Computed values

We ran r2SCAN molecular dynamics on the recoil ejection of Cu from the surface of bare Cu(110) (kick 50° from the outward normal at a random open azimuth to the Cu atom, which has 7 Cu-Cu bonds to the surface and is outermost, 0.72 nm² cell at 0 K, one trajectory after a recoil of 10.89 eV) (remark: may be off, as the trajectory didn't conserve energy well) and found that its rise of the Cu (at 134.02 fs) is 3.51 Å and its rise of the Cu (at 173.85 fs) is 4.01 Å. When the recoil ejection of Cu from the surface of clean Cu2O(111) surface (outward normal impulse on the copper atom, bound to 1 surface oxygen atom and recessed 1.23 Å from the highest atom, recoil energy 4.418 eV, one trajectory in a 1.24 nm² cell at 0 K) is calculated with r2SCAN molecular dynamics (remark: may be off, as the trajectory didn't conserve energy well), the rise of the Cu (at 15.23 fs) is 0.55 Å, the rise of the Cu (at 31.24 fs) is 1.08 Å, the rise of the Cu (at 45.57 fs) is 1.53 Å, the rise of the Cu (at 63.57 fs) is 2.03 Å, the rise of the Cu (at 84.57 fs) is 2.54 Å and the rise of the Cu (at 108.57 fs) is 3.03 Å.